Simulation summary

* germanium in silicon (001) strained by −1% and exposed to tellurium at Δμ = −0.65 eV: VASP (PBE) surface energy γ 0.848 J/m2, averaged surface stress -1.24 N/m, distance to the nearest phase boundary 0.37 eV, energy of the segregated relative to the unsegregated state -0.145 eV